| Compound | Symmetry | System | Functional | Remark | Result |
|---|---|---|---|---|---|
| Ge2 Hf3 N1 Zr3 | P3̄1m, no. 162 | 2 + 2 superlattice | PET-MAD-S 1.6 (machine-learned potential) | - | volume 20.1 Å^3/atom |
| As1 Ga1 Si1 Te1 | - | free-standing 2D crystal, two layers, turned 180°, Te over As | r²SCAN+D3(BJ) | doubtful | CBM depth below vacuum 4.59 eV |
| M-type LuTaO₄ | - | - | HSE06+BSE | doubtful | Eb^exc of the direct-exciton ground state 0.809 eV; lowest optically allowed excitonic transition energy 5.380 eV; refractive index at λ = 589 nm from the Bethe–Salpeter equation 2.182 |
| Al1 Sn1 Ti6 | P6̄m2, no. 187 | 1 + 1 superlattice | HSE06 | - | density of states within about 0.4 eV of the Fermi energy 0.613 states/eV per atom |